[v2-sregTM] VSe (P63/mmc), -2.4% biaxial strain in the (10-10) plane (remark: not the ground state): calculated band gap = 0.00 eV
[DFT-LDA] RbGaBiH (P3m1, no. 156): calculated band gap = 0.00 eV